| formula | space group | theory | absorption cross section per unit volume of a small sphere in water from 400 to 700 nm [μm²/μm³] | absorption cross section per unit volume of a small sphere in water from 700 to 1350 nm [μm²/μm³] |
|---|---|---|---|---|
| Zr4Fe5Al | P4/mmm | r2SCAN | 12 | 4.2 |
| LaMgPd6 | P4/mmm | r2SCAN | 13 | 5.7 |
| tetragonal Mo3 V5 | P4/mmm | r2SCAN | 11 | 4.0 |
| monoclinic Mg8 Sn1 Zn2 | C2/m | r2SCAN | 7.4 | 2.5 |
| tetragonal Pd2 Pt9 Ti1 | P4/mmm | r2SCAN | 12 | 2.4 |
| tetragonal Ag2 Zn1 | I4/mmm | r2SCAN | 33 | 0.68 |
| tetragonal Co2 Ga5 Zr1 | I4/mmm | r2SCAN | 11 | 5.2 |
| orthorhombic Au3 Ga1 La2 | Pmm2 | r2SCAN | 27 | 6.0 |
| hexagonal As1 C2 Nb4 P1 | P-6m2 | r2SCAN | 13 | 5.2 |
| tetragonal Mo1 Os1 Ta6 | I4/mmm | r2SCAN | 12 | 4.9 |
| orthorhombic Sn1 Ti3 | Pmmn | r2SCAN | 14 | 4.6 |
| cubic Pd1 Rh1 Y1 Zn1 | F-43m | r2SCAN | 22 | 6.0 |
| hexagonal Ga2 Ni4 Sc1 Ti1 | P-6m2 | r2SCAN | 14 | 5.8 |
| SrIrAl6 | P4/mmm | r2SCAN | 19 | 6.0 |
| rhombohedral Ba1 In2 Sn9 | R-3m | r2SCAN | 8.5 | 2.5 |
| tetragonal Mg1 Sn2 Sr1 Zn1 | I-4m2 | r2SCAN | 11 | 3.6 |
| orthorhombic ordered ScPd2Ge0.5Si0.5 | Amm2 | r2SCAN | 16 | 5.7 |
| SrMg5Sn3 | Cmcm | r2SCAN | 7.9 | 1.7 |
| tetragonal Mg1 Ni2 Zr2 | P4/mbm | r2SCAN | 14 | 5.3 |
| orthorhombic Cu1 Ni4 Pt1 | Cmmm | r2SCAN | 16 | 3.2 |
| cubic Rb1 Zn13 | Fm-3c | r2SCAN | 8.6 | 2.3 |
| La2RhIrAs2O2 | P-4m2 | r2SCAN | 11 | 7.7 |
| rhombohedral Ag4 Al2 Mg1 Sr1 | R-3m | r2SCAN | 26 | 2.5 |
| rhombohedral As3 C1 Se4 Y8 | R-3m | r2SCAN | 9.7 | 19 |
| tetragonal Al4 Co1 Sc5 | P4/mmm | r2SCAN | 13 | 3.9 |
| rhombohedral Ag1 Mg4 Pd3 | R-3m | r2SCAN | 32 | 1.0 |
| ZrCl | P-3m1 | r2SCAN+rVV10 | 24 | 5.3 |
| trigonal Hf3 N2 Sc1 | P-3m1 | r2SCAN | 18 | 9.6 |
| orthorhombic Ag1 Ca4 Cu1 N2 | Amm2 | r2SCAN | 27 | 6.7 |
| orthorhombic Au2 Co1 Sc5 | Pbam | r2SCAN | 17 | 6.3 |
| CuAg4In | P4/mmm | r2SCAN | 19 | 2.0 |
| cubic Al1 Cu1 Ir1 Sc1 | F-43m | r2SCAN | 18 | 8.2 |